- hexagonal LaSH (space group P-6m2): RPA@r2SCAN (remark: doubtful: it includes the strain energy of another functional's geometry) formation energy -1.78 eV/atom
- orthorhombic C₁₀H₆As₄O₄ (space group Fmmm), under biaxial strain of -1.2% in the (001) plane: rVV10 volume 14.6 Å³/atom
- tetragonal AgLiCdSiSe₄ (space group I-4): PBEsol bulk modulus 46 GPa
- tetragonal MnPt₇ (space group I4/mmm), uniaxial [110] strain of +1.5%: AM05 density of states within about 0.2 eV of the Fermi level 1.153 states/eV per atom, spin polarisation near the Fermi level 23.13 %, largest spin moment on one atom 3.565 μB
- orthorhombic trifluorophosphine (space group Ama2): r2SCAN+D3(BJ) median energy of the optical transitions 11.98 eV
- tetragonal NaBaAgHfS₄ (space group P-42₁m): HSE06 energy relative to the I-4 order 6.479 meV/atom
- Y3Pt2Ni3 (space group P-62m): BEEF-vdW formation energy -0.75 eV/atom
- CrPt4 (space group P-1), -1.2% biaxial strain in the (100) plane: PBEsol+DMFT computed band gap 0.00 eV
- GeF4 (space group I-43m), at 2 GPa: AK13 onset of strong absorption (10 per μm) 7.874 eV, reflectance at 589 nm 2.212 %, refractive index at 589 nm 1.349, extinction coefficient at 589 nm 0.000, refractive index at 193 nm 1.446, extinction coefficient at 193 nm 0.000
- anti-CdCl2-type cesium monoxide (space group R-3m), under biaxial strain of -1.5% in the (0001) plane: PBEsol energy relative to the unstrained cell 1.536 meV/atom, mean in-plane stress, positive in tension -0.452 GPa
- monoclinic BaMnBi₂O₈ (space group C2/m): r2SCAN formation energy -1.45 eV/atom
- monoclinic FeCo₃Ni₃ (space group Cm): PBEsol lattice constant a 10.79 Å, lattice constant b 2.445 Å, lattice constant c 6.039 Å, density 9.220 g/cm³, mean distance to the nearest neighbour 2.441 Å, β of the conventional cell 112.5 °
- monoclinic benzene (C₆H₆), under biaxial strain of +1.5% in the (001) plane: mTASK (remark: doubtful) hole mass (harmonic mean over directions) 3.546 m_e
- rhombohedral Al₂NP (space group R3m): LC-ωPBE volume 14.6 Å³/atom
- tetragonal Mg₂NaAlSe₄ (space group I-42m): MACE-MPA-0+D3(BJ) (machine-learned potential) (remark: doubtful: it relaxed to a cell whose proportions differ from the given one's by over 8%) elastic constant C11 81.44 GPa, elastic constant C12 32.65 GPa, elastic constant C13 35.68 GPa, elastic constant C33 26.91 GPa, elastic constant C44 20.33 GPa
- monoclinic MoWO₅ (space group C2/c): MACE-MPA-0 (machine-learned potential) volume 12.8 Å³/atom
- tetragonal Mn₄CoIr₃ (space group I4/mmm): MACE-MPA-0 (machine-learned potential) shear modulus (Hill average) 97.07 GPa, Young's modulus (Hill average) 254.4 GPa, elastic constant C11 403.1 GPa, elastic constant C12 72.56 GPa, elastic constant C13 194.7 GPa, elastic constant C33 279.9 GPa
- monoclinic Cs₂Al₂Se₃S (space group Pm): MACE-MPA-0 (machine-learned potential) (remark: without LO-TO splitting) highest zone-center phonon 443 cm-1
- monoclinic Ni₃Au₈ (space group C2/m): r2SCAN volume 15.7 Å³/atom
- monoclinic Ga₆AlN₂P₅ (space group Cm): r2SCAN volume 17.3 Å³/atom
- SnTiSSe3 (space group Pm): optB86b-vdW volume 23.7 Å³/atom
- Hf3Mo2Se9Te (space group P3m1), at 1 GPa: rVV10 computed band gap 0.00 eV
- orthorhombic SnGeSi₈ (space group Imm2): SCAN+rVV10 formation energy 0.07 eV/atom
- rhombohedral SrMg₂P₂O₈ (space group R-3): AM05 (remark: doubtful) hole mass (harmonic mean over directions) 2.309 m_e